hybrid DFT (HSE06) gives a complex of hydrogen in an interstitial position and germanium replacing silicon in β-N4Si3 (q = 0, S = 1/2, approximate Cs symmetry) (remark: this charge is never the stable one) a net spin on all the Ge atoms of 0.52 electrons, a net spin on all the H atoms of 0.00 electrons, a net spin on all the N atoms of 0.46 electrons and a net spin on all the Si atoms of 0.02 electrons. DD-PBE0 on HSE06 geometries gives a complex of a silicon interstitial and germanium on a lattice site in diamond cubic Si (space group Fd-3m) (q = -1, S = 1/2, approximate Cs symmetry) (remark: probably depends on the cell's size; sensitive to the k-mesh) a net spin on all the Ge atoms of 0.11 electrons and a net spin on all the Si atoms of 0.89 electrons. PBEsol on HSE06 geometries gives a complex of a silicon vacancy defect and a germanium vacancy defect in zinc-blende Si0.5Ge0.5 (ordered alloy, charge state +1, S = 1/2, approximately Cs symmetry) a net spin on all the Ge atoms of 0.44 electrons and a net spin on all the Si atoms of 0.56 electrons. DD-PBE0 on HSE06 geometries predicts that a complex of hydrogen in an interstitial position and nitrogen replacing oxygen in rutile GeO2 (space group P42/mnm) (q = +1, S = 1/2, approximate Cs symmetry) has a net spin on all the Ge atoms of -0.02 electrons, a net spin on all the H atoms of 0.00 electrons, a net spin on all the N atoms of 0.90 electrons and a net spin on all the O atoms of 0.13 electrons.